Simulation summary

When the 197Au Mössbauer spectrum of TiAgAu (space group P4/nmm) is calculated with r²SCAN, the quadrupole splitting (Au) is -2.12 mm/s, the field gradient Vzz (Au) is -20.0 ×10²¹ V/m² and the field gradient's asymmetry (Au) is 0.00.

We ran r²SCAN on the 193Ir Mössbauer spectrum of BaNiIrP2 (barium nickel iridium phosphide) (space group I-4m2) and found that its quadrupole splitting (Ir) is 0.22 mm/s, its field gradient Vzz (Ir) is 1.44 ×10²¹ V/m² and its field gradient's asymmetry (Ir) is 0.00.

We ran r²SCAN on the 197Au Mössbauer spectrum of La-Au-Ga compound LaAuGa3 (space group I-4m2) and found that its quadrupole splitting (Au) is -1.93 mm/s, its field gradient Vzz (Au) is -18.2 ×10²¹ V/m² and its field gradient's asymmetry (Au) is 0.00.

We ran r²SCAN on the 193Ir Mössbauer spectrum of Co2IrPt (space group R-3m) and found that its quadrupole splitting (Ir) is -0.43 mm/s, its field gradient Vzz (Ir) is -2.80 ×10²¹ V/m² and its field gradient's asymmetry (Ir) is 0.00.